Calculated properties

Task: estimate the HSE result for MgPb₂SSe₂ (#44).
Answer: ΔHf -0.82 eV/atom

Task: estimate the GGA-PBEsol result for Cu₂IrMg₄ (#166).
Answer: ΔHf -0.12 eV/atom

Q: What does WC give for SnVW (#139) (remark: doubtful: it includes the strain energy of another functional's geometry)?
A: The ΔHf is -0.02 eV/atom.

Task: estimate the TM result for LaAu2GaSi (P4/nmm) (remark: doubtful: it includes the strain energy of another functional's geometry).
Answer: ΔHf -0.71 eV/atom

Q: What does GGA-PBEsol give for V3Al (Fm-3m)?
A: The ΔHf is -0.09 eV/atom.

Q: What does GGA-PBEsol give for MgCdZn2Te4 (Pm)?
A: The ΔHf is -0.48 eV/atom.

Task: estimate the GGA-PBEsol result for Sc2Zr2SeS5 (Pm).
Answer: ΔHf -1.74 eV/atom

Task: estimate the SG4 result for Cd₂S₃Se₂Zn₃ (#160) (remark: doubtful: it includes the strain energy of another functional's geometry).
Answer: ΔHf -0.59 eV/atom

Task: estimate the rev-vdW-DF2 result for a sheet of InGe6Te8 (R-3) (1 layer).
Answer: ΔHf 0.09 eV/atom

Q: What does GGA-PBEsol give for Pb₂SeSnTe₂ (#156)?
A: The ΔHf is -0.39 eV/atom.

Q: What does DFT-LDA give for cotunnite-type O₂Zr (#62) (remark: doubtful: it includes the strain energy of another functional's geometry)?
A: The ΔHf is -3.92 eV/atom.
Measurements on O2Zr (phase not stated) find a formation enthalpy of -1080 kJ/mol (298 K).

Task: estimate the optB86b-vdW result for NbPdPtRh (#119).
Answer: ΔHf -0.53 eV/atom

Q: What does AM05 give for TeV₃ (#223)?
A: The ΔHf is -0.21 eV/atom.

Q: What does SevenNet-l3i5 (machine-learned potential) give for Cd₂K₂STe₂ (#12)?
A: The ΔHf is -0.83 eV/atom.

Q: What does r²SCAN give for Hg₂MgSeTe₂ (#8)?
A: The ΔHf is -0.52 eV/atom.

Q: What does GGA-PBEsol give for IrPt₂Rh₃Ru (#8)?
A: The ΔHf is -0.01 eV/atom.

Task: estimate the GGA-PBEsol result for NO₃Sc₃ (#11).
Answer: ΔHf -3.11 eV/atom

Q: What does GGA-PBEsol give for LaSr₂Te₃ (#164)?
A: The ΔHf is -1.67 eV/atom.

Task: estimate the GGA-PBEsol result for Pd6Cu5Ge (Cmmm).
Answer: ΔHf -0.25 eV/atom

Task: estimate the r²SCAN result for Al₂As₂GaIn₃Sb₄ (#1).
Answer: ΔHf -0.31 eV/atom

Q: What does r²SCAN give for Sn₄Ti₇ (#166)?
A: The ΔHf is -0.35 eV/atom.

Task: estimate the r2SCAN+rVV10 result for C₄CrMo₄Ta (#10).
Answer: ΔHf -0.17 eV/atom

Q: What does GGA-PBEsol give for Ag₂La₄O (#139)?
A: The ΔHf is -0.91 eV/atom.

Task: estimate the r²SCAN result for CoNbSi₂Ti (#12).
Answer: ΔHf -0.74 eV/atom

Task: estimate the r²SCAN result for Cu4Ge2S2TeSe3 (P1).
Answer: ΔHf -0.28 eV/atom

Q: What does MACE-MPA-0 (machine-learned potential) give for Mo₂TaTiW₂ (#139)?
A: The ΔHf is -0.13 eV/atom.

Q: What does r²SCAN give for NiSi₂Y₆ (#189)?
A: The ΔHf is -0.47 eV/atom.

Task: estimate the AM05 result for AsIn₄P₂Sb (#38) (remark: doubtful: it includes the strain energy of another functional's geometry).
Answer: ΔHf -0.15 eV/atom

Q: What does r²SCAN give for CdPbSSe₃Zn₂ (#25)?
A: The ΔHf is -0.67 eV/atom.

Q: What does DFT-LDA give for AlPd₂SbZr₂ (#122) (remark: doubtful: it includes the strain energy of another functional's geometry)?
A: The ΔHf is -0.82 eV/atom.

Q: What does r²SCAN give for Al₆Ni₂Pt₃Rh (#107)?
A: The ΔHf is -0.91 eV/atom.

Q: What does r2SCAN+SOC give for CaMg5La2 (I4/mmm) (remark: doubtful: it includes the strain energy of another functional's geometry)?
A: The ΔHf is -0.08 eV/atom.